Simulation summary

Within GGA-PBEsol, Lu2Hf3N6 in C2/m is found to have a bulk modulus of 191 GPa.
Within r²SCAN, Y2ZrN3 in P63/mmc is found to have a bulk modulus of 196 GPa.
Nb2ReRuAu2 in Pmma was studied in GGA-PBEsol, where its bulk modulus equals 228 GPa.
Within r²SCAN, Cu17AlP9 in I-4m2 is found to have a bulk modulus of 127 GPa.
Within r²SCAN, K15O8 in F-43m is found to have a bulk modulus of 30 GPa.
ordered Nd2Te0.5Se2.5 in I-4 was studied in r2SCAN+rVV10, where its bulk modulus equals 61 GPa.
Mg2SnSe2I2 in R-3m was studied in r2SCAN+rVV10, where its bulk modulus equals 29 GPa.
Ca2Bi2O7 in C2/c was studied in r²SCAN, where its bulk modulus equals 118 GPa.
RbKNaGaCl6 in P21 was studied in r²SCAN, where its bulk modulus equals 15 GPa.
Ca4Lu2O7 in P-1 was studied in r²SCAN, where its bulk modulus equals 111 GPa.
Within r2SCAN+rVV10, NiCoCrNbO6 in R-3 is found to have a bulk modulus of 204 GPa.
Ti6NbV7S26 in P-3 was studied in r²SCAN, where its bulk modulus equals 46 GPa.
Within r2SCAN+rVV10, HoZnPO in R-3m is found to have a bulk modulus of 116 GPa.
Within r²SCAN, V6Rh28Cd7Zn18Si in Cm is found to have a bulk modulus of 150 GPa.
Within r²SCAN, Ta2Nb3Te4 in C2/m is found to have a bulk modulus of 55 GPa.
Within r²SCAN, Sr2C2O in Pnma is found to have a bulk modulus of 50 GPa.